First-principles data

B₂CS [I-42d, no. 122] / r²SCAN shifted to the HSE06 gap / ordinary refractive index at 589 nm 2.79 / c-axis refractive index at 589 nm 2.66
C₁₃H₁₁Br₂NO₃S₂ [P-1, no. 2] / r²SCAN+rVV10 / electron effective mass at 5° from the b axis 3.9 m_0 / electron effective mass at 12° from [10−1] 24 m_0 / electron effective mass at 16° from [101] 41 m_0
Sr2Ag3AuSb4 [P-4m2] / r²SCAN+rVV10 / reflectivity at 450 nm 49 % / reflectivity at 550 nm 42 % / reflectivity at 633 nm 36 % / reflectivity at 650 nm 36 %
Sr₆PdAu₅ [Cmmm, no. 65] / DFT-r2SCAN / Sr–Au nearest-neighbor distance 3.25 Å / Sr–Pd nearest-neighbor distance 3.26 Å
CoNi₂InN [P4/mmm, no. 123] / DFT-r2SCAN / bulk modulus B 198 GPa
K4MgCl6 [R-3c] / DFT-r2SCAN / r²SCAN bandgap excluding SOC 5.84 eV
Rb₂MnBr₃Cl [Ama2, no. 40] / r²SCAN+U+rVV10 / theoretical direct band gap 4.17 eV
TaCrPt2 [P4/mmm] / DFT-r2SCAN / first-neighbor distance r(Pt–Pt) 2.77 Å / Ta–Cr nearest-neighbor distance 2.77 Å